Calculated properties

the Nb₂Pd(100) surface (space group No. 69) (9.0-Å-thick slab) was studied in HISS+SOC, where its density of states within about 0.2 eV of the Fermi energy equals 0.736 states/eV per atom. The point defect Ca_{Ag} in AgBi₂FO₃ (space group No. 11) (1 in every 4 substituted) was studied in HSE, where its calculated maximum bandgap in the neighbourhood of the Fermi energy equals 2.439 eV and its calculated E_gap (HOMO-LUMO) equals 0.000 eV. Within LDA, Hf2Ir6B (space group Fm-3m) is found to have a calculated energy band gap of 0.00 eV. The (100) surface of Zr2Rh2Au (space group P4/mbm) (11.0 Å film) was studied in r²SCAN (remark: doubtful: the cells may differ in a second way, such as a distortion that only some of them made, so their differences needn't come from the stated change), where its density of states within about 0.2 eV of the Fermi energy equals 0.527 states/eV per atom. Within WC, CuAg5As2S8 (space group C2) (remark: doubtful) is found to have a direction-averaged hole mass m_h (harmonic mean) of 0.278 m_e. Se₂Te (space group No. 5) was studied in GW (G₀W₀@r2SCAN), where its calculated lowest direct bandgap equals 1.758 eV. Within optB88-vdW, a (112̄0)-oriented slab of AlInSc (t ≈ 14 Å, outermost Al atoms replaced with Mg) is found to have a work function φ of 4.31 eV. Re substituting for Si in HfSiO4 (space group I41/amd) (25% Re) was studied in GGA-PBEsol (remark: doubtful), where its highest spin moment of any atom equals 1.285 Bohr magnetons. The (11-20) surface of SrCa2N2 (space group P-3m1) (11.8 Å film) was studied in PBEsol+D3 (remark: doubtful: it includes the strain energy of another functional's geometry), where its surface energy σ equals 1.40 J/m^2. Within r²SCAN, the Al₅Fe₄Ni(110) surface (space group No. 123) (8.1-Å-thick slab) is found to have a net magnetization of 0.97 μ_B/atom. The point defect V_{Ta} (q = 0) (site 1 of 2) in K₂NaO₉Ta₃ (space group No. 164) (45 atoms per supercell) was studied in r2SCAN0 (remark: doubtful: the k-mesh, or the interpolation on it, may be too coarse), where its calculated E_gap (HOMO-LUMO) equals 0.682 eV. Within HSE, Ti3Pt2PdZn2Al (space group Amm2) (remark: doubtful: the cells may be in different spin or electronic states, so their differences needn't come from the stated change) is found to have a density of states within about 0.4 eV of the Fermi energy of 0.475 states/eV per atom. The point defect Ag_{In} (11-fold site) in Au₄BaIn₆ (space group No. 187) (1 in every 18 substituted) was studied in HISS, where its density of states within about 0.4 eV of the Fermi energy equals 0.303 states/eV per atom. Within r2SCAN+rVV10, the Pd₄Sc₅Zn(110) surface (space group No. 123) (4.6-Å-thick slab) is found to have a calculated energy band gap of 0.00 eV. Rb2CoSe2 (space group Ibam) was studied in HSE (remark: not the ground state), where its calculated maximum bandgap in the neighbourhood of the Fermi energy equals 2.536 eV, its calculated E_gap (HOMO-LUMO) equals 2.536 eV and its highest spin moment of any atom equals 2.562 Bohr magnetons. The point defect V_{Ti} (q = 0) in CoGe₂Ti (space group No. 129) (32 atoms per supercell) was studied in HSE, where its density of states within about 0.4 eV of the Fermi energy equals 0.359 states/eV per atom.